DFT results

Q: What does scalar-relativistic r2SCAN give for a free pair of neutral aluminum and cobalt atoms (lowest-lying state found, measured from the free-atom dissociation limit) (remark: not checked against measurements)?
A: The interatomic potential energy U(r) at r = 0.15 Å is 11780.4 eV, the interatomic potential energy U(r) at r = 0.2 Å is 6741.6 eV, the interatomic potential energy U(r) at r = 0.25 Å is 4305.4 eV, the interatomic potential energy U(r) at r = 0.3 Å is 2826.3 eV, the interatomic potential energy U(r) at r = 0.35 Å is 1901.9 eV and the interatomic potential energy U(r) at r = 0.4 Å is 1323.9 eV.

Task: estimate the rev-vdW-DF2//r2SCAN+rVV10 result for initially bare Al(110), after adsorbing 4.4 S per nm² (0.90 nm² cell) (remark: a rebuilt layer, which a real surface needn't reach; r2SCAN+rVV10 missed its lab check on level shifts).
Answer: electronic work function 4.41 eV and work-function difference, modified minus unmodified surface 0.15 eV

Q: What does transition-state theory on HSE06-D3(BJ)//r2SCAN+rVV10 give for the reaction Mo(C6H6)* + H2 → MoH(C6H6)* + H* (with that H on an atom that held the fragment, with further changes of bonds) on amorphous Si3N4 with 4.3 NH2 and 4.3 NH per nm², carrying the product of Mo(C6H6)2 → Mo(C6H6)* + C6H6 (1.16 nm² supercell, gas pressure 10 Pa) (remark: not checked against measurements; a lower path may exist; includes a rearrangement of the surface; its edge-sharing tetrahedra may be unusually reactive; one patch of a glass that a learned potential made; the adsorbed molecule has a nearly broken bond; the precursor's own reaction is doubtful; the slab has a lower form)?
A: The activation energy for reaction out of the adsorbed state from the Arrhenius equation at 250 °C is 1.53 eV, the log k (base 10, k in s⁻¹) for the surface reaction from the adsorbed state at 250 °C is -1.8 and the log10 of the forward rate per site in s⁻¹ at 250 °C, ignoring the reverse reaction is -10.8.

Task: estimate the HSE06 on r2SCAN geometries result for a Zn atom (neighbours O at 1.88, 1.98, 1.98 and 2.05 Å; H at 1.75 Å; nearest metal In at 2.91 Å; 1.75 Å from the defect) at interstitial H (charge 0; as H on metal; nearest metals Zn at 1.7 Å, In at 2.1 Å, In at 3.0 Å, In at 3.1 Å and In at 3.2 Å) in amorphous InZnO_x (In/Zn = 5/1) (remark: a learned potential made the glass; the structure isn't a minimum in HSE06; this form is never the stable one in HSE06).
Answer: s-projected atomic spin population (PAW sphere) -0.018 electrons, p-projected spin density integrated over the atomic PAW sphere -0.010 electrons and net spin of d character in the atom's projector augmented-wave sphere 0.086 electrons

Task: estimate the r2SCAN result for a hydroxyl's O at interstitial H (charge +1) in low-density non-crystalline InGaZnO₄ (mass density 5.24 g/cm³) (remark: such values missed their lab check; a learned potential made the glass; some sites aren't minima in HSE06; some sites include a lasting rearrangement of the glass).
Answer: unsigned ¹⁷O QCC (C_Q), avg. of 31 sites 6.30 MHz, minimum absolute nuclear quadrupole coupling constant C_Q of oxygen-17 among 31 sites 5.01 MHz, maximum magnitude of the ¹⁷O quadrupolar coupling constant C_Q over 31 sites 7.56 MHz, 1σ variation over 31 sites in the unsigned ¹⁷O NMR quadrupolar coupling C_Q 0.70 MHz, average magnitude of C_Q = e²qQ/h for ¹⁷O over the 5 sites with a bonding environment of 1 Ga and 1 Zn 6.88 MHz and size of the quadrupole coupling C_Q of ¹⁷O (mean over the 4 sites where it's bonded to 2 In) 6.61 MHz

Task: estimate the transition-state theory on r2SCAN-D4//PBE0-D3(BJ) result for the gas-phase reaction Zr(MeCp)2Me(OMe) + H2O → Zr(MeCp)2Me(OH) + MeOH (remark: not checked against measurements; the saddle lies below the separated products; the barrier from the reactants' complex may be much higher).
Answer: log10 of the pseudo-first-order rate coefficient (s⁻¹) at 200 °C under 100 Pa of the co-reactant 0.6, log10 of the pseudo-first-order rate coefficient (s⁻¹) at 300 °C under 100 Pa of the co-reactant 0.7 and log10 of the pseudo-first-order rate coefficient (s⁻¹) at 400 °C under 100 Pa of the co-reactant 0.8

Task: estimate the RPBE ΔSCF on r2SCAN+rVV10 geometries result for a Si atom (bonded to 3 H and N, and to 3 Cu of the surface; one of 2 alike) of intact adsorbed trisilylamine on bare Cu(111) (coverage 1.14 per nm²) (remark: its lab check passed, but had no case like this).
Answer: Si 2p3/2 XPS peak position on a Fermi-referenced binding-energy scale calibrated with one measured line 100.81 eV

Task: estimate the ωB97X-D3(BJ) result for gaseous W(NH3)⁻ (sextet, in loosely held pieces, anion of: amminetungsten).
Answer: zero-point vibrational energy (ZPVE) 0.951 eV, harmonic wavenumber of the lowest-frequency vibration 60 cm-1 and highest harmonic frequency 3563 cm-1